{"formula": "gas-phase dissociative electron attachment e⁻ + TiEtCl3 → TiEtCl2 + Cl⁻", "xc": "CCSD(T)//ωB97X-D3(BJ)", "remark": "not checked against measurements; some of this molecule's thresholds have a large triples correction", "thermodynamic threshold energy at 0 K [eV]": 0.83}
{"formula": "the gas-phase dissociative electron attachment e⁻ + As(CF3) → As + CF3⁻", "xc": "B2GP-PLYP-D3(BJ)//ωB97X-D3(BJ)", "remark": "not checked against measurements", "thermodynamic threshold energy at 0 K [eV]": 0.60}
{"formula": "gas-phase dissociative electron attachment e⁻ + TeCl(OMe) → TeCl⁻ + OCH3", "xc": "PBE0-D3(BJ)//ωB97X-D3(BJ)", "remark": "not checked against measurements", "thermodynamic threshold energy at 0 K [eV]": -0.19}
{"formula": "the gas-phase dissociative ionization e⁻ + Ga(O2CH)3 → Ga(O2CH)2 + O2CH⁺ (rearranged) + 2 e⁻", "xc": "PBE0-D3(BJ)//ωB97X-D3(BJ)", "remark": "not checked against measurements", "thermodynamic threshold energy at 0 K [eV]": 12.02}
{"formula": "gas-phase dissociative ionization e⁻ + CH2NHMe → NHMe + CH2⁺ + 2 e⁻", "case": "parent molecule: methylaminomethyl radical", "xc": "PBE0-D3(BJ)//ωB97X-D3(BJ)", "remark": "not checked against measurements", "thermodynamic threshold energy at 0 K [eV]": 14.70}
{"formula": "gas-phase dissociative electron attachment e⁻ + Ir(C5Me5) → Ir⁻ + C5Me5", "xc": "r²SCAN-D4//ωB97X-D3(BJ)", "remark": "not checked against measurements; a ground state's spin is unsure", "thermodynamic threshold energy at 0 K [eV]": 1.62}
{"formula": "the gas-phase dissociative ionization e⁻ + SbBr3 → SbBr2 + Br⁺ + 2 e⁻", "xc": "r²SCAN-D4//ωB97X-D3(BJ)", "remark": "not checked against measurements", "thermodynamic threshold energy at 0 K [eV]": 14.61}
{"formula": "Br⁻ + SiI3⁺ ion-pair channel of gas-phase SiBrI3 under electron impact", "xc": "PBE0-D3(BJ)//ωB97X-D3(BJ)", "remark": "not checked against measurements", "thermodynamic threshold energy at 0 K [eV]": 7.53}
{"formula": "the gas-phase dissociative electron attachment e⁻ + Zn(tBu)2 → Zn(tBu) + tBu⁻", "xc": "B2GP-PLYP-D3(BJ)//ωB97X-D3(BJ)", "remark": "not checked against measurements", "thermodynamic threshold energy at 0 K [eV]": 2.50}
{"formula": "gas-phase dissociative ionization e⁻ + acac → CH3C(O)CHCO⁺ + CH3 + 2 e⁻", "case": "parent molecule: the neutral radical of the acetylacetonato ligand", "xc": "CCSD(T)//ωB97X-D3(BJ)", "remark": "not checked against measurements", "thermodynamic threshold energy at 0 K [eV]": 10.83}
{"formula": "gas-phase dissociative ionization e⁻ + GeMe2Br2 → GeMe2Br + Br⁺ + 2 e⁻", "xc": "r²SCAN-D4//ωB97X-D3(BJ)", "remark": "not checked against measurements", "thermodynamic threshold energy at 0 K [eV]": 15.41}
{"formula": "electron-induced ion-pair dissociation of gaseous ScCl3(CO) into CO⁺ and ScCl3⁻", "xc": "ωB97M-V//ωB97X-D3(BJ)", "remark": "not checked against measurements", "thermodynamic threshold energy at 0 K [eV]": 12.93}
{"formula": "gas-phase dissociative electron attachment e⁻ + Rh(EtCp)(CO) → Rh(CO)⁻ + EtCp", "xc": "r²SCAN-D4//ωB97X-D3(BJ)", "remark": "not checked against measurements; a ground state's spin is unsure", "thermodynamic threshold energy at 0 K [eV]": 1.65}
{"formula": "the gas-phase dissociative electron attachment e⁻ + PbOCl2 → PbCl2 + O⁻", "xc": "ωB97M-V//ωB97X-D3(BJ)", "remark": "not checked against measurements", "thermodynamic threshold energy at 0 K [eV]": -0.65}
{"formula": "gas-phase dissociative ionization e⁻ + Rh(acac)(CO) → Rh(CO) + acac⁺ (rearranged) + 2 e⁻", "case": "acac: acetylacetonato", "xc": "B2GP-PLYP-D3(BJ)//ωB97X-D3(BJ)", "remark": "not checked against measurements", "thermodynamic threshold energy at 0 K [eV]": 11.81}
{"formula": "gas-phase dissociative electron attachment e⁻ + PtMe(cod) → Pt(cod) + CH3⁻", "case": "cod: 1,5-cyclooctadiene", "xc": "B2GP-PLYP-D3(BJ)//ωB97X-D3(BJ)", "remark": "not checked against measurements", "thermodynamic threshold energy at 0 K [eV]": 2.67}
{"formula": "Br⁻ + TaCl3⁺ ion-pair channel of gas-phase TaCl3Br under electron impact", "xc": "B2GP-PLYP-D3(BJ)//ωB97X-D3(BJ)", "remark": "not checked against measurements", "thermodynamic threshold energy at 0 K [eV]": 8.05}
{"formula": "F-loss channel forming GaCl2⁻ in DEA to gaseous GaFCl2", "xc": "B2GP-PLYP-D3(BJ)//ωB97X-D3(BJ)", "remark": "not checked against measurements", "thermodynamic threshold energy at 0 K [eV]": 2.14}
{"formula": "gas-phase SiH3⁺ formation via e⁻ + TeH(SiH3) → TeH + SiH3⁺ + 2e⁻", "xc": "CCSD(T)//ωB97X-D3(BJ)", "remark": "not checked against measurements", "thermodynamic threshold energy at 0 K [eV]": 10.68}
{"formula": "the gas-phase dissociative ionization e⁻ + Ru(CO)2(PH3) → Ru(CO)(PH3)⁺ + CO + 2 e⁻", "xc": "B2GP-PLYP-D3(BJ)//ωB97X-D3(BJ)", "remark": "not checked against measurements", "thermodynamic threshold energy at 0 K [eV]": 8.90}
{"formula": "Br⁻ + CI⁺ ion-pair channel of gas-phase CBrI under electron impact", "xc": "B2GP-PLYP-D3(BJ)//ωB97X-D3(BJ)", "remark": "not checked against measurements", "thermodynamic threshold energy at 0 K [eV]": 7.91}
{"formula": "the gas-phase dissociative ionization e⁻ + SiH3(hmds) → SiH2(hmds)⁺ + H + 2 e⁻", "case": "hmds: bis(trimethylsilyl)amido", "xc": "r²SCAN-D4//ωB97X-D3(BJ)", "remark": "not checked against measurements", "thermodynamic threshold energy at 0 K [eV]": 9.78}
{"formula": "gas-phase dissociative ionization e⁻ + W(tBu)Cl5 → W(tBu)Cl4 + Cl⁺ + 2 e⁻", "xc": "ωB97M-V//ωB97X-D3(BJ)", "remark": "not checked against measurements", "thermodynamic threshold energy at 0 K [eV]": 14.69}
{"formula": "gas-phase dissociative electron attachment e⁻ + Et2S2 → CH3CH2S⁻ + CH3CH2S", "case": "parent molecule: diethyl disulfide", "xc": "PBE0-D3(BJ)//ωB97X-D3(BJ)", "remark": "not checked against measurements", "thermodynamic threshold energy at 0 K [eV]": 0.98}